DFT results

We ran DFT (r2SCAN) on interstitial Cd in amorphous Si₃N₄ (charge +2, Fermi level at mid-gap, mean over cells' lowest sites) (remark: not checked against measurements; a learned potential made the glass; the guest binds to a flaw of the glass in some cells) and found that its dissolution energy relative to bulk Cd is 2.01 eV and its solution energy with a gas-phase Cd atom as reference is 0.94 eV.
When an O atom (bonded to 2 In and 2 Zn at 2.04 to 2.23 Å) in a-In-Zn-O (cation ratio In:Zn = 1:3) (defect-free, quenched sample 7) is calculated with HSE06 on r2SCAN geometries (remark: such values missed their lab check; a learned potential made the glass), the ¹⁷O quadrupole coupling C_Q (eQV_zz/h) is -3.68 MHz.